First-principles data

FePd3 [Pmmm]
functional: PBE
remark: without LO-TO splitting
highest-frequency Γ mode without LO–TO splitting: 208 cm⁻¹

Cd4HgTe5 [Imm2]
functional: Stillinger-Weber (force field)
remark: without LO-TO splitting
highest-frequency Γ mode without LO–TO splitting: 202 cm⁻¹

Ga2Al3AsSb4 [Imm2]
functional: PET-OMAD-S (machine-learned potential)
remark: without LO-TO splitting
highest-frequency Γ mode without LO–TO splitting: 337 cm⁻¹

Ni2Au [C2/m]
functional: MACE-MPA-0 (machine-learned potential)
remark: without LO-TO splitting
highest-frequency Γ mode without LO–TO splitting: 234 cm⁻¹

NbSiC2 [P63mc]
functional: PET-MAD-S 1.6 (machine-learned potential)
remark: without LO-TO splitting
highest-frequency Γ mode without LO–TO splitting: 766 cm⁻¹

Ga5P3As2 [R3m]
functional: PBEsol
remark: without LO-TO splitting
highest-frequency Γ mode without LO–TO splitting: 371 cm⁻¹

NiAgAl2 [C2/m]
functional: PET-OMat-S (machine-learned potential)
remark: without LO-TO splitting
highest-frequency Γ mode without LO–TO splitting: 319 cm⁻¹

Li3InGa [R3m]
functional: PET-OMAD-S (machine-learned potential)
remark: without LO-TO splitting
highest-frequency Γ mode without LO–TO splitting: 368 cm⁻¹

In2Ga2AlP5 [R3m]
functional: PET-OMAD-S (machine-learned potential)
remark: without LO-TO splitting
highest-frequency Γ mode without LO–TO splitting: 433 cm⁻¹

BiSbSeTe2 [Cm]
functional: PBE
remark: without LO-TO splitting
highest-frequency Γ mode without LO–TO splitting: 169 cm⁻¹

Fe2PtPd [Pmmm]
functional: LDA
remark: without LO-TO splitting
highest-frequency Γ mode without LO–TO splitting: 251 cm⁻¹

ZnTiO3 [Pna21]
functional: PBE
remark: without LO-TO splitting
highest-frequency Γ mode without LO–TO splitting: 750 cm⁻¹

Sb4Se3Te3 [Pmn21]
functional: PBE+D3(BJ)
remark: without LO-TO splitting
highest-frequency Γ mode without LO–TO splitting: 197 cm⁻¹

PtCuGaAs [P3m1]
functional: PBEsol
remark: without LO-TO splitting
highest-frequency Γ mode without LO–TO splitting: 246 cm⁻¹

Sn2GeSeTe2 [P3m1]
functional: MACE-MPA-0 (machine-learned potential)
remark: without LO-TO splitting
highest-frequency Γ mode without LO–TO splitting: 162 cm⁻¹

Ga4AlAs5 [Cm]
functional: SevenNet-0+D3(BJ) (machine-learned potential)
remark: without LO-TO splitting
highest-frequency Γ mode without LO–TO splitting: 311 cm⁻¹

Si3Ge2Sn [P3m1]
functional: PBE
remark: without LO-TO splitting
highest-frequency Γ mode without LO–TO splitting: 433 cm⁻¹

CsInI2 [P-3m1]
functional: PBE
remark: without LO-TO splitting
highest-frequency Γ mode without LO–TO splitting: 72 cm⁻¹

NiCuO4 [Imma]
functional: CHGNet 0.3.0 (machine-learned potential)
remark: without LO-TO splitting
highest-frequency Γ mode without LO–TO splitting: 558 cm⁻¹

BiSbI6 [P312]
functional: MACE-MPA-0+D3(BJ) (machine-learned potential)
remark: without LO-TO splitting
highest-frequency Γ mode without LO–TO splitting: 161 cm⁻¹

CrPtTe4 [P-3m1]
functional: PET-OMat-S (machine-learned potential)
remark: without LO-TO splitting
highest-frequency Γ mode without LO–TO splitting: 204 cm⁻¹

HfTaNbC3 [P3m1]
functional: MACE-MPA-0 (machine-learned potential)
remark: without LO-TO splitting
highest-frequency Γ mode without LO–TO splitting: 637 cm⁻¹

Li3ZnSn [R3m]
functional: SevenNet-0 (machine-learned potential)
remark: without LO-TO splitting
highest-frequency Γ mode without LO–TO splitting: 312 cm⁻¹

TiTaSi2 [Immm]
functional: PET-OMat-S (machine-learned potential)
remark: without LO-TO splitting
highest-frequency Γ mode without LO–TO splitting: 383 cm⁻¹